First-principles data

Sn2Pb3S5 (space group C2/m) (+3.38% shear strain between [100] and [010]) was studied in HSE06, where its calculated smallest direct gap equals 0.352 eV.
Sn2HfN4 (space group P21/m) (at 5 GPa) was studied in PBEsol, where its calculated smallest direct gap equals 1.027 eV.